Calculations on Ba3Pt2Ga4 [C2/m] with r2SCAN yield a dip position in the reflection spectrum of 400 nm and a minimum reflectance of the dip of 39 %.
Calculations on intermetallic Ba2AgAu [Amm2, no. 38] with r2SCAN yield a dip position in the reflection spectrum of 540 nm and a minimum reflectance of the dip of 42 %.